- In3AuBi4 (I-42m), on the lattice of In3AuSb4: DFT (PBEsol) calculated band gap 0.00 eV
- CuIn3Cl4 (I-42m): DFT (PBEsol) volume 33.9 Å³/atom